Calculated properties

Within rev-vdW-DF2, Ga2AlN3 (Imm2) is found to have a net magnetization of 0.00 μB/atom.

Within r2SCAN, GaAl3O6 (P-1) is found to have a net magnetization of 0.00 μB/atom.

Within r2SCAN, Ca3Al (Pm-3m) is found to have a net magnetization of 0.20 μB/atom.

Rb4MgF6 (R-3c) was studied in r2SCAN+rVV10, where its net magnetization equals 0.00 μB/atom.

Within r2SCAN, LuPtAu2 (Pmmn) is found to have a net magnetization of 0.00 μB/atom.

Within r2SCAN+U, Cu2CoO4 (Fd-3m) is found to have a net magnetization of 0.14 μB/atom.

Within r2SCAN, vacancy-ordered double perovskite Cs2TeCl6 is found to have a net magnetization of 0.00 μB/atom.

Within r2SCAN, Mn4FeAl5 (P4/mmm) is found to have a net magnetization of 0.00 μB/atom.